DFT results

When Cd2Hg2SSe3 (space group #6) is calculated with DFT (PBEsol), the Hill shear modulus is 14.48 GPa, the modulus of elasticity (Hill average) is 39.82 GPa, the frequency of the highest optical mode at Γ in the computed cell is 263.9 cm^-1, the energy of mixing ΔE_mix (reference states: Cd4SSe3 and Hg4SSe3, both in space group Pm) is 4.237 meV per atom, the Poisson's ratio (Voigt–Reuss–Hill average) is 0.375 and the polycrystalline longitudinal sound velocity is 3.281 km s⁻¹.